Computed values

crystal, method, remark, result
P42/nmc ZrO2(101) on P21/c Ba2Bi2O5(100), r2SCAN+rVV10, -, W_sep 1.06 J/m2; shortest interfacial contact distance 2.00 angstrom; dipole potential step across the interface 1.24 eV
Pa-3 MgSe2(100) on P3121 Te(10-10), r2SCAN+rVV10, -, W_sep 0.29 J/m2; shortest interfacial contact distance 3.15 angstrom; dipole potential step across the interface 0.18 eV
P42/mnm GeO2(100) on Pnnm InS(010), r2SCAN+rVV10, -, W_sep 1.10 J/m2; shortest interfacial contact distance 2.12 angstrom; dipole potential step across the interface 0.51 eV
F-43m AlP(110) on Pnma YF3(010), r2SCAN+rVV10, -, W_sep 0.76 J/m2; shortest interfacial contact distance 1.72 angstrom; dipole potential step across the interface 1.11 eV
Zn(0001)–Ga-terminated Ti2GaC(0001) interface, r2SCAN+rVV10, -, W_sep 1.82 J/m2; Young's contact angle 0 deg; metal–substrate distance 2.27 angstrom
Ru(0001) on an YPt2(111) substrate, r2SCAN+rVV10, -, W_sep 4.26 J/m2; shortest interfacial contact distance 2.69 angstrom; Φ(film) − Φ(substrate) 0.21 eV
ScPd3(111) on a LaB6(111) substrate, r2SCAN+rVV10, -, W_sep 3.51 J/m2; shortest interfacial contact distance 2.26 angstrom; Φ(film) − Φ(substrate) 0.53 eV
AlP(110) on a LaScO3(100) substrate, r2SCAN+rVV10, -, W_sep 2.01 J/m2; shortest interfacial contact distance 1.79 angstrom; dipole potential step across the interface 1.90 eV
MgPd(110) on a SiC(110) [F-43m] substrate, r2SCAN+rVV10, this method failed a lab check: work of separation, W_sep 2.84 J/m2
Al(111) on a Ta2Ni(110) substrate, r2SCAN+rVV10, -, W_sep 5.09 J/m2; shortest interfacial contact distance 2.36 angstrom; Φ(film) − Φ(substrate) -0.24 eV
I4/mmm BaO2(001) on Pm-3m PbTiO3(100), r2SCAN+rVV10, -, W_sep 1.77 J/m2; shortest interfacial contact distance 2.01 angstrom; dipole potential step across the interface -0.55 eV
Th(111) on an Y2Si2O7(010) substrate, r2SCAN+rVV10, this method failed a lab check: work of separation, W_sep 1.39 J/m2
hexagonal NbN(10-10) on an IrF3(11-20) substrate, r2SCAN+rVV10, this method failed a lab check: work of separation, W_sep 2.04 J/m2
PrPt2(110) on an YNiBi(110) substrate, r2SCAN+rVV10, this method failed a lab check: work of separation, W_sep 2.44 J/m2
RuAl(110) on B-ended ZrB2(0001) (aluminium diboride structure), r2SCAN+rVV10, -, "W_sep 4.87 J/m2; effective work of adhesion min(W_sep, 2γ_metal) 4.87 J/m2; Young's contact angle 37 deg; metal–substrate distance 1.80 angstrom"
Ga(010)–MoB2(10−14) interface, r2SCAN+rVV10, -, "W_sep 2.59 J/m2; effective work of adhesion min(W_sep, 2γ_metal) 2.59 J/m2; Young's contact angle 16 deg; metal–substrate distance 1.83 angstrom"
CaCN2(01-12) on an AlInN2(100) [wurtzite (11-20)] substrate, r2SCAN+rVV10, -, W_sep 1.02 J/m2; shortest interfacial contact distance 1.97 angstrom; dipole potential step across the interface -2.14 eV
Y2O3(110) on an InSe(0001) [P6_3/mmc] substrate, r2SCAN+rVV10, -, W_sep 0.37 J/m2; shortest interfacial contact distance 2.84 angstrom; dipole potential step across the interface -0.35 eV
LaN(100) on a CuGaS2(101) substrate, r2SCAN+rVV10, -, W_sep 1.03 J/m2; shortest interfacial contact distance 1.90 angstrom; dipole potential step across the interface -1.70 eV
SrTe(100) on a hexagonal MoS2(0001) substrate, r2SCAN+rVV10, -, W_sep 0.34 J/m2; shortest interfacial contact distance 3.40 angstrom; dipole potential step across the interface -0.23 eV
t-HfO2(001) on a Cu2CdSiTe4(110) substrate, r2SCAN+rVV10, -, W_sep 0.39 J/m2; shortest interfacial contact distance 1.91 angstrom; dipole potential step across the interface 0.09 eV
SrZnF4(112) on a PbCl2(001) substrate, r2SCAN+rVV10, -, W_sep 0.55 J/m2; shortest interfacial contact distance 2.48 angstrom; dipole potential step across the interface 0.11 eV
Os(0001)–BaO-terminated BaTiO3(001) interface, r2SCAN+rVV10, this method failed a lab check: a work of adhesion's change between two substrates, "W_sep 0.69 J/m2; effective work of adhesion min(W_sep, 2γ_metal) 0.69 J/m2; Young's contact angle 144 deg"
Ta2C(10-10) on a BaO2H2(001) substrate, r2SCAN+rVV10, this method failed a lab check: work of separation, W_sep 1.81 J/m2